## pristine am-InGaZnO$_4$ surface, N atom (bonded to 2 C and Zr, and to Zn of the surface) of intact adsorbed ZrCp(NMe2)3, surface concentration Γ = 0.86 nm⁻²
HSE06 ΔSCF on r²SCAN+rVV10 geometries results
remark: its lab check passed, but had no case like this; one small patch, and a learned potential made the glass; at best metastable, as a reacted form is lower
N 1s XPS peak position on a binding-energy scale zeroed at the adsorbate-free surface's vacuum level and calibrated with one measured line: 404.30 eV

## decomposition of adsorbed Mo(PF$_2$)(PF$_3$) to adsorbed Mo(PF$_2$) and adsorbed PF$_3$ on the Mo(110) surface
RPBE//rev-vdW-DF2 results
remark: this method puts whole depositions too far uphill
Δ$_r$E for separately adsorbed species: 0.28 eV

## amorphous SiO2 with 4.1 OH per nm², reaction O-[C3H9Si]* + Hf(NEtMe)4 → O-Hf(NEtMe)3* + [C3H9Si]NEtMe (Hf(NEtMe)4 = tetrakis(ethylmethylamido)hafnium) at a full inhibitor layer of (dimethylamino)trimethylsilane (bound by SiMe3(NMe2) + H* → SiC3H9* + C2H7N; 2.8 per nm²), 1.45 nm² cell
HSE06-D3(BJ)//r²SCAN+rVV10 results
remark: not checked against measurements; a higher saddle may lie on the way; from a constrained structure, not a true saddle; one patch of a glass that a learned potential made; the slab has a lower form
apparent barrier (transition state vs. separated reactants): 2.03 eV
E$_a$ from the adsorbed state: 2.80 eV

## Ru(0001), with a quarter layer of O in hcp hollows (2×2), surface Ru atom (bonded to H and 9 Ru; 1.2 Å below the adsorbate-free surface's top heavy atom) beside reacted AlH3(NMe3) (split into C3H11AlN (on O and Ru) and H (on Ru)), coverage 0.99 per nm²
r²SCAN+rVV10 results
remark: other products may be lower
bond distance R(Ru–H): 1.87 Å
minimum bond distance r$_{min}$(Ru–Ru): 2.56 Å
upper end of the Ru–Ru bond-length range: 2.72 Å